Simulation summary

Within r2SCAN, La3Ni2PtZn3 (P-62m) is found to have a Bader partial charge averaged over La sites of 1.30 e, a Bader partial charge averaged over Ni sites of -1.06 e, a Bader partial charge averaged over Pt sites of -1.40 e and a Bader partial charge averaged over Zn sites of -0.12 e.
Within r2SCAN, ζ-V$_2$O$_5$ is found to have a Bader partial charge averaged over V sites of 2.30 e and a Bader partial charge averaged over O sites of -0.92 e.
monoclinic ordered Ba$_{0.5}$Sr$_{0.5}$SbAs (Pm, No. 6) was studied in r²SCAN+rVV10, where its Bader partial charge averaged over Ba sites equals 1.28 e, its Bader partial charge averaged over Sr sites equals 1.41 e, its Bader partial charge averaged over Sb sites equals -0.53 e and its Bader partial charge averaged over As sites equals -0.81 e.
Within r2SCAN, monoclinic Nb$_4$CS$_5$ (C2/m, No. 12) is found to have a Bader partial charge averaged over Nb sites of 1.71 e, a Bader partial charge averaged over C sites of -1.96 e and a Bader partial charge averaged over S sites of -0.98 e.
monoclinic PtCoSr$_3$O$_6$ (C2/c, No. 15) was studied in r²SCAN+U, where its Bader partial charge averaged over Sr sites equals 1.60 e, its Bader partial charge averaged over Co sites equals 1.29 e, its Bader partial charge averaged over Pt sites equals 1.45 e and its Bader partial charge averaged over O sites equals -1.26 e.
Within r2SCAN, hexagonal Mn$_6$Mo$_6$P$_7$ (P$\bar{6}$, No. 174) is found to have a Bader partial charge averaged over Mo sites of 0.68 e, a Bader partial charge averaged over Mn sites of 0.68 e and a Bader partial charge averaged over P sites of -1.16 e.
Within r2SCAN, monoclinic InAg$_3$Sr$_2$ (Cm, No. 8) is found to have a Bader partial charge averaged over Sr sites of 1.35 e, a Bader partial charge averaged over Ag sites of -0.75 e and a Bader partial charge averaged over In sites of -0.47 e.
Within r²SCAN+rVV10, triclinic AuBaS$_6$ (P$\bar{1}$, No. 2) is found to have a Bader partial charge averaged over Ba sites of 1.50 e, a Bader partial charge averaged over Au sites of 0.34 e and a Bader partial charge averaged over S sites of -0.31 e.
Within r²SCAN+U, tetragonal Mn$_4$LaSr$_3$O$_{12}$ (P$\bar{4}$2m, No. 111) is found to have a Bader partial charge averaged over Sr sites of 1.62 e, a Bader partial charge averaged over La sites of 2.17 e, a Bader partial charge averaged over Mn sites of 1.96 e and a Bader partial charge averaged over O sites of -1.24 e.
Within r2SCAN, tetragonal Zn$_3$Au$_5$ (P4/mmm, No. 123) is found to have a Bader partial charge averaged over Au sites of -0.40 e and a Bader partial charge averaged over Zn sites of 0.67 e.
Within r2SCAN, trigonal NbHfGeC (P$\bar{3}$m1, No. 164) is found to have a Bader partial charge averaged over Hf sites of 1.71 e, a Bader partial charge averaged over Nb sites of 1.38 e, a Bader partial charge averaged over Ge sites of -1.04 e and a Bader partial charge averaged over C sites of -2.05 e.
CuRhAsO6 (Cc) was studied in r²SCAN+U, where its Bader partial charge averaged over Cu sites equals 1.36 e, its Bader partial charge averaged over Rh sites equals 1.78 e, its Bader partial charge averaged over As sites equals 2.84 e and its Bader partial charge averaged over O sites equals -0.99 e.
orthorhombic Rh$_2$Fe$_3$Y$_2$B$_4$ (Fmmm, No. 69) was studied in r2SCAN, where its Bader partial charge averaged over Y sites equals 1.75 e, its Bader partial charge averaged over Fe sites equals -0.03 e, its Bader partial charge averaged over Rh sites equals -0.54 e and its Bader partial charge averaged over B sites equals -0.58 e.
tetragonal Sn$_4$BiTe$_3$ (I4/mmm, No. 139) was studied in r²SCAN+rVV10, where its Bader partial charge averaged over Bi sites equals -0.28 e, its Bader partial charge averaged over Sn sites equals 0.56 e and its Bader partial charge averaged over Te sites equals -0.66 e.
triclinic Cs$_4$Re$_6$C$_4$N$_4$S$_9$ (P$\bar{1}$, No. 2) was studied in r²SCAN+rVV10, where its Bader partial charge averaged over Cs sites equals 0.88 e, its Bader partial charge averaged over Re sites equals 1.02 e, its Bader partial charge averaged over C sites equals 0.70 e, its Bader partial charge averaged over N sites equals -1.44 e and its Bader partial charge averaged over S sites equals -0.75 e.
Within r2SCAN, BaIr2Ga2B (P4/mmm) is found to have a Bader partial charge averaged over Ba sites of 1.21 e, a Bader partial charge averaged over Ir sites of -0.76 e, a Bader partial charge averaged over Ga sites of 0.15 e and a Bader partial charge averaged over B sites of 0.01 e.
Within r2SCAN, rhombohedral MgScB (R$\bar{3}$m, No. 166) is found to have a Bader partial charge averaged over Sc sites of 1.30 e, a Bader partial charge averaged over Mg sites of -0.28 e and a Bader partial charge averaged over B sites of -1.02 e.
tetragonal SnV$_2$Nb (P4/mmm, No. 123) was studied in r2SCAN, where its Bader partial charge averaged over Nb sites equals 0.12 e, its Bader partial charge averaged over V sites equals 0.44 e and its Bader partial charge averaged over Sn sites equals -0.99 e.
Within r2SCAN, La3Pd3Cu (C2/m) is found to have a Bader partial charge averaged over La sites of 1.42 e, a Bader partial charge averaged over Pd sites of -1.26 e and a Bader partial charge averaged over Cu sites of -0.48 e.
Within r2SCAN, La3Cu2Ga4 (C2/m) is found to have a Bader partial charge averaged over La sites of 1.42 e, a Bader partial charge averaged over Cu sites of -0.61 e and a Bader partial charge averaged over Ga sites of -0.76 e.
rhombohedral GaFe$_8$Nb$_3$ (R3m, No. 160) was studied in r2SCAN, where its Bader partial charge averaged over Nb sites equals 0.92 e, its Bader partial charge averaged over Fe sites equals -0.34 e and its Bader partial charge averaged over Ga sites equals -0.04 e.
orthorhombic Cu$_2$BCl$_6$ (Ibam, No. 72) was studied in r²SCAN+U+rVV10, where its Bader partial charge averaged over Cu sites equals 0.82 e, its Bader partial charge averaged over B sites equals 2.04 e and its Bader partial charge averaged over Cl sites equals -0.61 e.
Within r2SCAN, MgIrPdSn (F-43m) is found to have a Bader partial charge averaged over Mg sites of 1.63 e, a Bader partial charge averaged over Ir sites of -1.57 e, a Bader partial charge averaged over Pd sites of -0.74 e and a Bader partial charge averaged over Sn sites of 0.68 e.
Within r2SCAN, VNi6Pd (P4/mmm) is found to have a Bader partial charge averaged over V sites of 1.16 e, a Bader partial charge averaged over Ni sites of -0.13 e and a Bader partial charge averaged over Pd sites of -0.37 e.
Within r2SCAN, Tl3HgCd2F9 (P-3m1) is found to have a Bader partial charge averaged over Tl sites of 0.89 e, a Bader partial charge averaged over Hg sites of 1.32 e, a Bader partial charge averaged over Cd sites of 1.50 e and a Bader partial charge averaged over F sites of -0.78 e.
trigonal Co$_4$MoTa (P$\bar{3}$m1, No. 164) was studied in r2SCAN, where its Bader partial charge averaged over Ta sites equals 0.96 e, its Bader partial charge averaged over Mo sites equals 0.41 e and its Bader partial charge averaged over Co sites equals -0.34 e.
La11Zn4In9 (Cmmm) was studied in r2SCAN, where its Bader partial charge averaged over La sites equals 1.18 e, its Bader partial charge averaged over Zn sites equals -0.91 e and its Bader partial charge averaged over In sites equals -1.03 e.
Within r2SCAN, tetragonal Ag$_4$Mg$_3$ (I4/mmm, No. 139) is found to have a Bader partial charge averaged over Mg sites of 1.45 e and a Bader partial charge averaged over Ag sites of -1.09 e.
trigonal GaRu$_3$Ti$_2$ (P$\bar{3}$m1, No. 164) was studied in r2SCAN, where its Bader partial charge averaged over Ti sites equals 1.46 e, its Bader partial charge averaged over Ru sites equals -1.07 e and its Bader partial charge averaged over Ga sites equals 0.29 e.
Within r²SCAN+rVV10, cubic BiNaFr$_2$I$_6$ (Fm$\bar{3}$m, No. 225) is found to have a Bader partial charge averaged over Fr sites of 0.86 e, a Bader partial charge averaged over Na sites of 0.86 e, a Bader partial charge averaged over Bi sites of 1.24 e and a Bader partial charge averaged over I sites of -0.64 e.
monoclinic In$_2$AgPo$_3$At (Cm, No. 8) was studied in r²SCAN+rVV10, where its Bader partial charge averaged over Ag sites equals 0.08 e, its Bader partial charge averaged over In sites equals 0.67 e, its Bader partial charge averaged over Po sites equals -0.36 e and its Bader partial charge averaged over At sites equals -0.35 e.
TiMn3Rh4 (P4/mmm) was studied in r2SCAN, where its Bader partial charge averaged over Ti sites equals 1.53 e, its Bader partial charge averaged over Mn sites equals 0.79 e and its Bader partial charge averaged over Rh sites equals -0.98 e.